Simulation summary

Sr₂AuP (Fm3̄m) was studied in GGA-PBEsol, where its bulk modulus equals 51 GPa. Within r²SCAN, Fr₂CuAgO₄ (Amm2) (remark: doubtful) is found to have a hole mass (harmonic mean over directions) of 3.311 m_e. TiSi₅C₆ (R3) was studied in GFN1-xTB (tight binding), where its volume equals 11.4 Å³ per atom. ordered Cd₀.₅Hg₀.₅S (R3m) was studied in PET-OMAD-S (machine-learned potential), where its volume equals 25.0 Å³ per atom.